Within optPBE-vdW, the hexagonal La2Pd2SiAs (11-20) surface (P-6m2) (thickness t = 8.6 Å) (remark: doubtful: it includes the strain energy of another functional's geometry) is found to have a surface energy per unit area of 1.3 J/m^2.
Within PBEsol, monoclinic PdCo3SiGe3 (Cm) is found to have a K_0 of 169 GPa.
The (010) surface of Y2CoMnO6 (P21/c) (5.6 Å film) was studied in PBEsol, where its surface energy per unit area equals 1.3 J/m^2.
the tetragonal ScNiAlN (100) surface (P4/nmm) (thickness t = 5.0 Å) was studied in r2SCAN, where its vacuum work function equals 3.7 eV.
Within PBEsol, Pb substituting for In in Nb4InGaB2 (P-6m2) (1 in 4) is found to have a density of states within about 0.4 eV of the Fermi energy of 0.335 states/eV per atom.
Within PBEsol, Ga substituting for Sc (next to 3 As, 2 S and 1 Sb) in Sc6SbAs3S2 (P-1) (1 in 18) is found to have a ΔE_sub of 3.0 eV.
The (100) surface of SrMgGe (Pnma) (15.5 Å film) was studied in optPBE-vdW (remark: doubtful: it includes the strain energy of another functional's geometry), where its surface energy per unit area equals 1.1 J/m^2.
orthorhombic InS was studied in r2SCAN, where its formation energy from the elements equals -0.7 eV atom⁻¹. As measured, InS (Pnnm) has a formation enthalpy of -140.6 kJ/mol, or -0.7286 eV/atom (298 K).
monoclinic Ca2ScIn3O8 (Cm) was studied in PBEsol (remark: doubtful), where its harmonic average of the effective mass of holes over crystal directions equals 2.368 mₑ.
Sr2Mn4Si3Ge (Amm2) was studied in PBEsol+DMFT, where its largest persistent d-electron local moment in the paramagnet equals 3.330 μ_B and its largest instantaneous d-shell magnetic moment equals 3.521 μ_B.
Within r2SCAN, a Ga_{Cu} center in triclinic CuPbF6 (P-1) (1 out of 4) is found to have a lattice parameter along the a axis of 5.249 Å, a b of 5.215 Å, a length of lattice vector c of 5.621 Å, an avg. dopant–NN distance (6 neighbors) of 1.897 Å and a volumetric strain based on volume per atom of 2.286 %.
monoclinic ordered Cs0.5K2.5H2F (C2/m) was studied in HSE06, where its Voigt–Reuss–Hill shear modulus equals 11.77 GPa, its VRH Young's modulus equals 28.85 GPa, its excess enthalpy over a mechanical mixture of Immm K3H2F and Immm Cs3H2F equals 16.11 meV per atom, its Hill-averaged Poisson ratio equals 0.226, its longitudinal sound velocity v_l (polycrystalline) equals 3.851 km s⁻¹ and its polycrystalline transverse sound velocity equals 2.291 km s⁻¹.